[PET-MAD-S 1.6 (machine-learned potential)] HfPtPdCu in I-4m2: incompressibility = 176 GPa
[PBEsol] CaMgSi2Al in I-4m2 (remark: without LO-TO splitting): highest optical phonon frequency at Γ = 371 cm-1